First-principles data

According to r2SCAN, Ca2PtRh3 in #166 has a phonon-limited in-plane resistivity ρab at 300 K of 25.71 uOhm cm, a phonon-limited resistivity along the c axis at 300 K of 19.94 uOhm cm, an electron-phonon coupling strength λ of 0.481 and an electron MFP at 300 K of 6.909 nm.
At the vdW-DF2 level, BiBrCa3Cl2 in #123 shows a reciprocal of the direction-averaged inverse hole effective mass of 0.324 m_e, a G_Hill of 19.49 GPa, a Young's modulus (Voigt–Reuss–Hill average) of 48.41 GPa, a second-order elastic constant C11 of 70.71 GPa and a second-order elastic constant C12 of 10.55 GPa.
According to SevenNet-l3i5 (machine-learned potential), AgRh2Zn3 in #65 has a V/N of 15 Å³ per atom.
At the r2SCAN level, CaFHO in #160 (+1.6% biaxial strain parallel to (0001), zero out-of-plane strain) shows a nearest-neighbor distance averaged over all atoms of 1.539 Å, a smallest first-neighbour distance of hydrogen of 0.969 Å and a largest H–ligand distance in the first coordination shell of 0.969 Å.